Computed values

Crystal	Functional	Remark	Lattice parameter a [angstrom]	Density ρ [g/cm3]	Average distance from each atom to its closest neighbor [angstrom]	lab value
cubic Laves phase HoAl₂	PBEsol	not the ground state	7.766	6.210	2.903	a = 7.81 Å, density = 6.095 g/cm³ (X-ray density)